Simulation summary

Q: What does r²SCAN give for RbSrThF7 in P21/m, #11?
A: The formation energy is -4.09 eV/atom.

Q: What does r2SCAN+rVV10 give for arsenopyrite-type RuSbTe?
A: The formation energy is -0.37 eV/atom.